When a surface Ti atom (bonded to 2 F and 4 O, and to O of the adsorbate; 1.5 Å below the adsorbate-free surface's top heavy atom) beside intact adsorbed MeOH on fluorinated anatase TiO2(101), with 5.2 terminal F and 5.2 bridging F per nm² (coverage 0.86 per nm²) is calculated with PBEsol ΔSCF on r2SCAN+rVV10 geometries (remark: its lab check passed, but had no case like this; less sure for a transition metal in a compound), the core-level Ti 2p3/2 binding-energy shift (relative to the substrate's own line) is 0.69 eV.
When a surface Ti atom (bonded to 5 N, and to N of the adsorbate; 0.2 Å above the adsorbate-free surface's top heavy atom) beside the adsorbed product of the step NH3 → NH2* + H* (NH3 dissociates at a bond to H) on TiN(100) (clean surface) (coverage 0.86 per nm²) is calculated with RPBE ΔSCF on r2SCAN+rVV10 geometries (remark: its lab check passed, but had no case like this; the program warned about the relaxation's electronic state; the product may have lower forms), the core-level Ti 2p3/2 binding-energy shift (relative to the substrate's own line) is 0.57 eV.
When a surface Ti atom (bonded to 8 Si, and to F of the adsorbate; 0.1 Å above the adsorbate-free surface's top heavy atom) beside reacted SiMe3F (split into C3H9Si (on Si and Ti) and F (on Ti)) on clean C54-TiSi2(001) (coverage 0.64 per nm²) is calculated with r2SCAN ΔSCF on r2SCAN+rVV10 geometries (remark: its lab check passed, but had no case like this; the thin slab distorts; the surface is metastable, as it has a lower form; other products may be lower), the core-level Ti 2p3/2 binding-energy shift (relative to the substrate's own line) is 1.16 eV, the initial-state part of the Ti 2p3/2 shift (relative to the substrate's own line) is 1.39 eV and the final-state (screening) part of the Ti 2p3/2 shift (relative to the substrate's own line) is -0.23 eV.